Calculated properties

Calculations on Ru2RhNiAl4 (R-3m) with PET-OMat-S (machine-learned potential) yield a compression modulus of 186 GPa.

Calculations on CrAuO2 (R-3m) with PBE0 (remark: not the ground state) yield a calculated E_gap of 2.87 eV.

With r2SCAN, we obtain for BaTeF6 (Fdd2) (uniaxially strained by +2% along [010], zero transverse strain) (remark: doubtful) a conduction-band effective mass of 3.79 mₑ.

With HSE06@PBE, we obtain for a two-dimensional crystal of Ga3Al5Te4Se4 (biaxial in-plane strain ε = +1.6%) a calculated direct band gap of 2.064 eV.